Calculations on Pd2Ni5Mn (space group I4/mmm) with PBEsol+DMFT yield a highest long-lived on-site d-electron moment in the paramagnetic (PM) phase of 3.513 μB and a largest instantaneous d-shell magnetic moment of 3.680 μB.
Calculations on Co3W (space group P-6m2) with PBEsol+DMFT yield a highest long-lived on-site d-electron moment in the paramagnetic (PM) phase of 0.809 μB, a largest instantaneous d-shell magnetic moment of 1.627 μB and a quasi-particle mass in units of the bare band mass of 1.975.
With PBEsol+DMFT, we obtain for Pd9MoTa2 (space group P4/mmm) ((001) in-plane biaxial strain of +3.6%, no out-of-plane cell relaxation) a highest long-lived on-site d-electron moment in the paramagnetic (PM) phase of 3.417 μB and a largest instantaneous d-shell magnetic moment of 3.642 μB.
With PBEsol+DMFT, we obtain for TiAl2BaO6 (space group P4/mmm) (constrained to the BaAl2HfO6 lattice) a highest long-lived on-site d-electron moment in the paramagnetic (PM) phase of 0.032 μB and a largest instantaneous d-shell magnetic moment of 1.183 μB.
With PBEsol+DMFT, we obtain for titanium monosulfide (space group P-6m2) (at 16 gigapascals) a highest long-lived on-site d-electron moment in the paramagnetic (PM) phase of 0.014 μB, a largest instantaneous d-shell magnetic moment of 1.581 μB and a quasi-particle mass in units of the bare band mass of 1.156.
With PBEsol+DMFT, we obtain for ZrNiGeAs (space group P4/nmm) (at 2 gigapascals) a highest long-lived on-site d-electron moment in the paramagnetic (PM) phase of 0.146 μB, a largest instantaneous d-shell magnetic moment of 0.981 μB and a quasi-particle mass in units of the bare band mass of 1.263.
Calculations on Nb2HfN (space group Cmc21) with PBEsol+DMFT yield a highest long-lived on-site d-electron moment in the paramagnetic (PM) phase of 0.147 μB, a largest instantaneous d-shell magnetic moment of 1.739 μB and a quasi-particle mass in units of the bare band mass of 1.092.
With PBEsol+DMFT, we obtain for IrMoTaMn (space group F-43m) a highest long-lived on-site d-electron moment in the paramagnetic (PM) phase of 3.079 μB and a largest instantaneous d-shell magnetic moment of 3.378 μB.